PET-OMat-S (machine-learned potential) predicts that Cd5S3Te2 in Imm2 (-0.75% biaxial strain in the (010) plane) has an energy relative to the unstrained cell of 0.780 meV/atom and a mean in-plane stress, positive in tension of -0.551 GPa.
DFT (PBEsol) gives monoclinic cesium uranyl chloride in C2/m ((001) in-plane biaxial strain of +0.75%) an energy relative to the unstrained cell of 0.208 meV/atom and a mean in-plane stress, positive in tension of 0.160 GPa.
DFT (PBEsol) gives tetragonal Sc$_{4}$FeAl$_{3}$ in P4/mmm ((001) in-plane biaxial strain of +0.8%) (remark: doubtful) an energy relative to the unstrained cell of 0.803 meV/atom.
r2SCAN meta-GGA gives trigonal Zr$_{2}$PdMn$_{3}$Al$_{2}$ in P3m1 ((10-10) in-plane biaxial strain of +0.8%) (remark: doubtful) an energy relative to the unstrained cell of 1.315 meV/atom and a mean in-plane stress, positive in tension of 1.548 GPa.
DFT (PBEsol) gives Cu2GeS2Te2Zn in C2 (+2.4% biaxial strain in (001), no Poisson relaxation) an energy relative to the unstrained cell of 11.67 meV/atom and a mean in-plane stress, positive in tension of 3.342 GPa.
EAM (force field) predicts that NiCuAl4 in P3m1 (-3% biaxial strain in the (10-10) plane) has an energy relative to the unstrained cell of 11.22 meV/atom and a mean in-plane stress, positive in tension of -4.029 GPa.
MACE-MPA-0 (machine-learned potential) gives monoclinic Y$_{6}$CP$_{2}$S$_{3}$ in C2/m (+4.5% shear deformation between [100] and [010]) an energy relative to the unstrained cell of 6.614 meV/atom and a shear stress of 2.225 GPa.
optPBE-vdW gives HfZrSe10 in Amm2 (-1.2% biaxial strain in the (001) plane) an energy relative to the unstrained cell of 2.944 meV/atom and a mean in-plane stress, positive in tension of -1.419 GPa.
DFT (PBEsol) predicts that rhombohedral Ag$_{6}$AsPO$_{8}$ in R3 ((10-10) in-plane biaxial strain of -4.5%) has an energy relative to the unstrained cell of 6.655 meV/atom and a mean in-plane stress, positive in tension of -1.129 GPa.
PET-MAD-S 1.6 (machine-learned potential) predicts that tetragonal lanthanum fluorosulfide in P4/nmm ((001) in-plane biaxial strain of +1%) has an energy relative to the unstrained cell of 1.749 meV/atom and a mean in-plane stress, positive in tension of 1.442 GPa.
MACE-MPA-0 (machine-learned potential) predicts that orthorhombic Sc$_{2}$AgZn in Pmma ((001) in-plane biaxial strain of +1.5%) has an energy relative to the unstrained cell of 3.733 meV/atom and a mean in-plane stress, positive in tension of 1.976 GPa.
DFT (PBEsol) predicts that tetragonal HfRh$_{4}$In$_{2}$Si in P4/mmm ((001) in-plane biaxial strain of -2%) (remark: doubtful) has an energy relative to the unstrained cell of 7.849 meV/atom.
r2SCAN meta-GGA gives W2Co2NiRh in C2 (+1.6% biaxial strain in the (001) plane, other dimensions held) (remark: doubtful) an energy relative to the unstrained cell of 13.22 meV/atom.
SOGGA gives CaAg6Ge2 in P4/mmm (-2% biaxial strain in the (001) plane) (remark: doubtful) an energy relative to the unstrained cell of 4.373 meV/atom.
non-SCC DFTB (tight binding) gives hexagonal silica in P6$_{3}$22 (-0.8% uniaxial deformation along [11-20]) an energy relative to the unstrained cell of 0.210 meV/atom and a uniaxial stress, positive in tension of -0.577 GPa.
r2SCAN meta-GGA gives tetragonal ordered Ge$_{0.5}$Sn$_{0.5}$Te in P4/mmm (+4.5% shear deformation between [001] and [110]) an energy relative to the unstrained cell of 4.351 meV/atom and a shear stress of 1.044 GPa.